Calculations on Ba$_3$Y$_2$S$_6$ (space group I4/mmm) with PET-OMAD-S (machine-learned potential) yield a V/N of 29.4 Å^3/atom. With GFN1-xTB (tight binding), we obtain for ordered Ge$_{0.3}$Si$_{0.7}$ (space group Cm) (uniaxial strain ε = -1.6% along [010]) a V/N of 22.5 Å^3/atom. Calculations on Sc3InN4 (space group R-3m) (+3.6% uniaxial strain along [1-100]) with PBE yield a V/N of 12.1 Å^3/atom. With PBE, we obtain for ordered Sn$_{0.5}$Si$_{0.5}$O$_2$ (space group I4$_1$md) (uniaxial strain ε = +0.5% along [001]) a V/N of 10.4 Å^3/atom. Calculations on TaVC$_2$ (space group P$\bar{6}$m2) with PET-OMAD-S (machine-learned potential) yield a V/N of 9.8 Å^3/atom. Calculations on Ru$_2$RhNiAl$_4$ (space group R$\bar{3}$m) (uniaxial strain ε = -1% along [0001]) with PW91 yield a V/N of 13.1 Å^3/atom. Calculations on Zn$_2$SbAsO$_7$ (space group C2/m) with PBEsol yield a V/N of 12.7 Å^3/atom. With PET-MAD-S 1.6 (machine-learned potential), we obtain for ZrNbC2 (space group R-3m) a V/N of 12.0 Å^3/atom. Calculations on TiMoSe$_4$ (space group P$\bar{6}$m2) with LDA yield a V/N of 20.1 Å^3/atom. With r2SCAN, we obtain for Pb$_6$SeTe$_5$ (space group P$\bar{3}$m1) a V/N of 34.0 Å^3/atom. With MACE-MPA-0 (machine-learned potential), we obtain for FeMoPBi (space group P3m1) a V/N of 16.7 Å^3/atom. With revPBE, we obtain for MnCd$_3$O$_4$ (space group P4/mmm) a V/N of 13.4 Å^3/atom.